Computed values

We ran r²SCAN with HSE06 band edges on a magnesium atom occupying a lithium lattice site in lithium calcium germanate (Li$_2$CaGeO$_4$) (space group I$\bar{4}$2m, tetragonal) (in the growth that favours it most) and found that its ΔH$_f$ (E$_F$ = E$_{VBM}$ + E$_g$/2) is 0.25 eV.